r²SCAN gives tetragonal RhZnAl2 in #119 a calculated E_gap of 0.00 eV.
HSE gives CaIrGaSn in C2/m a calculated E_gap of 0.00 eV.
r²SCAN predicts that monoclinic La2Ag2As3 in #12 has a calculated E_gap of 0.19 eV.
r²SCAN predicts that orthorhombic Ag5ZnAl in #63 has a calculated E_gap of 0.00 eV.
r²SCAN predicts that rhombohedral W7Cr in #166 has a calculated E_gap of 0.00 eV.
HSE predicts that rhombohedral Cs3Be2F8 in #166 has a calculated E_gap of 0.00 eV.
r²SCAN gives trigonal YMgPt2Ge2 in #164 a calculated E_gap of 0.00 eV.
r²SCAN+rVV10 gives monoclinic (H3O)I·2H2O in #9 a calculated E_gap of 4.14 eV.
HSE gives tetragonal ZrIr4Zn2Sn in #123 a calculated E_gap of 0.00 eV.
r²SCAN predicts that monoclinic Sr3Cu4Al2 in #12 has a calculated E_gap of 0.00 eV.
r²SCAN predicts that monoclinic La3PdGa3 in #12 has a calculated E_gap of 0.00 eV.
HSE predicts that monoclinic CuMnCl6 in #12 has a calculated E_gap of 1.65 eV.
HSE predicts that orthorhombic Sr3Ga2P4 in #58 has a calculated E_gap of 1.19 eV.
HSE gives AmI4 in P-1 a calculated E_gap of 1.27 eV.
GW (G0W0 from r²SCAN) gives monoclinic KInP2S7 in #5 a calculated E_gap of 3.82 eV.
r²SCAN gives Mg3Fe2Ga in Fd-3m a calculated E_gap of 0.00 eV.